Calculated properties

InAl2P3 (space group Cc); r2SCAN+rVV10; magnetic moment: 0.00 μB per atom
LiAg2Cd (space group Pmmn); r2SCAN meta-GGA; magnetic moment: 0.00 μB per atom
Hg2CdTe2S (space group Cmc21); HSE06+D3; magnetic moment: 0.00 μB per atom
Fe6Ge2Si (space group P-62m); r2SCAN meta-GGA; magnetic moment: 1.46 μB per atom
TiCoNi2 (space group Amm2); r2SCAN meta-GGA; magnetic moment: 0.23 μB per atom
Fe8Co2Ga (space group C2/m); r2SCAN meta-GGA; magnetic moment: 2.27 μB per atom
Ti11O18 (space group P1); r2SCAN meta-GGA (remark: the magnetic order is undecided); magnetic moment: 0.01 μB per atom
CrHf4N5 (space group R-3m); r2SCAN meta-GGA; magnetic moment: 0.24 μB per atom